| formula | space group | system | method | result |
|---|---|---|---|---|
| Ti4CoAlN2 | P-6m2 | -3% uniaxial strain along [0001] | r2SCAN | volume 12 Å³ per atom |
| monoclinic Y₂Al₃BN₆ | Cm | at 4.5 GPa | PBE | mean electron mass 1.32 electron masses |
| hexagonal SmNi₃Si₂ | P6/mmm | - | PBE | volume 14 Å³ per atom |
| WTiSSe3 | P3m1 | - | r²SCAN+D3(BJ) | density 6.756 g/cm³; mean distance to the nearest neighbour 2.499 Å; lattice constant a 3.349 Å; lattice constant c 12.67 Å; mean distance from the Ti site to its 6 nearest neighbours 2.485 Å |
| orthorhombic BaSrCu₂O₄ | Amm2 | -1.6% uniaxial strain along [100] | PBE | lattice constant a 3.995 Å; lattice constant b 3.848 Å; lattice constant c 16.57 Å; density 5.426 g/cm³; mean distance to the nearest neighbour 2.088 Å; shortest distance from Cu to its first shell of neighbours 1.892 Å |
| tetragonal ZnSe | P4/nmm | -3% biaxial strain in the (001) plane | r²SCAN+D3(BJ) | energy relative to the unstrained cell 10.57 meV/atom; mean in-plane stress, positive in tension -2.653 GPa |
| cubic Sc₃AuN | Pm3̄m | - | LDA | density of states within about 0.2 eV of the Fermi level 1.315 states/eV per atom; shear modulus (Hill average) 61.02 GPa; Young's modulus (Hill average) 159.8 GPa; elastic constant C11 219.7 GPa; elastic constant C12 99.98 GPa; elastic constant C44 61.80 GPa |
| trigonal Cu₂InGaO₄ | P3̄m1 | +2.4% biaxial strain in the (0001) plane | PBE0 | computed band gap 2.3 eV |
| monoclinic ordered Sn₀.₄Ge₀.₆Se | C2/m | -2% biaxial strain in the (001) plane | rev-vdW-DF2 | volume 25 Å³ per atom |
| SnSb | P4/mmm | - | PBE+D3(BJ) | density of states within about 0.2 eV of the Fermi level 0.541 states/eV per atom |
| wurtzite GaAs | P6₃mc | - | LDA | lowest optical phonon at the zone centre (negative if imaginary) 54.87 cm⁻¹ |
| rhombohedral Ag₂Ni₃P | R3̄m | - | PET-OMat-S (machine-learned potential) | lowest optical phonon at the zone centre (negative if imaginary) 83.92 cm⁻¹ |